DFT results

ωB97X predicts that ordered Mg0.5Zn0.5Se (R-3m) (-1.2% isotropic strain within the (10-10) plane) has a calculated minimum direct band gap of 5.813 eV.